{"compound": "Nb4AlC2P", "space_group": "P-6m2", "system": "(11-20) surface, 7.9 Å film", "method": "HSE", "theoretical Eg [eV]": 0.00}
{"compound": "magnesium boron nitride", "space_group": "P4/mmm, #123", "system": "silver substitutional on magnesium (4-fold site), on 1 of 24 sublattice sites", "method": "optB86b-vdW", "remark": "doubtful: it includes the strain energy of another functional's geometry", "substitution energy [eV]": 3.49}
{"compound": "titanium gallium carbide Ti8GaC4", "space_group": "I4/m, #87", "system": "neutral native carbon interstitial, 26 atoms per supercell", "method": "r²SCAN", "maximum host-atom displacement Δr_max [Å]": 0.312}
{"compound": "calcium niobium vanadium oxide CaNbVO6", "space_group": "Cm, #8", "method": "GGA-PBEsol", "remark": "doubtful: the cell and its end members may not have kept one structure", "mixing enthalpy with respect to C2/m CaV2O6 and C2/m CaNb2O6 [meV atom⁻¹]": 15.54}
{"compound": "Fe-Mn-Ni compound FeMnNi3", "space_group": "Imm2, #44", "method": "r²SCAN", "remark": "doubtful: it relaxed to a cell whose proportions differ from the given one's by over 8%", "V/N [A^3/atom]": 11.5}
{"compound": "Mg5ZnGa2", "space_group": "P63/mmc", "system": "In substituting for Zn, 1 in 6", "method": "WC", "remark": "doubtful: it includes the strain energy of another functional's geometry", "substitution energy [eV]": 0.31}
{"compound": "barium thorium copper selenide Ba2ThCu2Se5", "space_group": "C2/m, #12", "system": "neutral copper-site vacancy, 30 atoms per supercell", "method": "GGA-PBEsol", "theoretical widest DOS gap near the Fermi level EF [eV]": 0.667, "theoretical gap between the highest occupied and lowest unoccupied levels [eV]": 0.000}
{"compound": "potassium nickel fluoride K3Ni2F7", "space_group": "I4/mmm, #139", "system": "neutral fluorine-site vacancy (site 1 of 3), 24 atoms per supercell", "method": "HSE", "remark": "not the ground state", "mean outward relaxation of the nearest neighbours around the defect [Å]": -0.054, "maximum host-atom displacement Δr_max [Å]": 0.074}
{"compound": "titanium niobium molybdenum nitride TiNbMo2N4", "space_group": "P-6m2, #187", "method": "MACE-MPA-0 (machine-learned potential)", "stiffness matrix element C44 [GPa]": 124.9, "νH": 0.302, "longitudinal sound velocity vl (polycrystalline) [km s⁻¹]": 8.515, "isotropic aggregate VS [km s⁻¹]": 4.534, "θD from elastic constants [K]": 695.0}
{"compound": "calcium platinum germanide CaPtGe", "space_group": "Imm2, #44", "system": "(100) slab, t_film = 10.8 Å", "method": "r²SCAN", "⟨dNN⟩ [Å]": 2.661, "vertical distance between the film's topmost and bottommost nuclei [Å]": 8.863, "shortest interatomic distance [Å]": 2.437}
{"compound": "Rh-Co-Pt compound RhCo4Pt3", "space_group": "C2/m, #12", "system": "(010) slab, t_film = 4.0 Å", "method": "GGA-PBEsol", "workfunction [eV]": 4.99}
{"compound": "W2Mo2S3Te5", "space_group": "P3m1", "system": "Sb substituting for S (site 3 of 3), 1 in 12", "method": "DFT-LDA", "remark": "doubtful: the moment doesn't fit the electron count, so bands are partly filled on this k-mesh", "net spin magnetisation per cell [μ_B]": 0.506, "maximum local spin moment [μ_B]": 0.051}
{"compound": "KZnP", "space_group": "P63/mmc", "system": "(11-20) surface, 6.1 Å film", "method": "HSE", "⟨dNN⟩ [Å]": 2.567, "vertical distance between the film's topmost and bottommost nuclei [Å]": 4.684, "shortest interatomic distance [Å]": 2.205}
{"compound": "Cs2NaAsBr6", "space_group": "Fm-3m", "system": "neutral Na interstitial, 30-atom cell, from the pure elements", "method": "r2SCAN+rVV10", "remark": "doubtful: it includes the strain energy of another functional's geometry", "ΔEf [eV]": -0.26}
{"compound": "IrAsTe(010) surface", "space_group": "Pca2_1, #29", "system": "t_film = 18.5 Å", "method": "HISS+SOC", "theoretical Eg [eV]": 1.44}
{"compound": "CuSiO3", "space_group": "Pmma", "system": "Nb substituting for Si, 12.5% Nb", "method": "rVV10", "remark": "not the ground state", "net spin magnetisation per cell [μ_B]": 7, "maximum local spin moment [μ_B]": 0.623}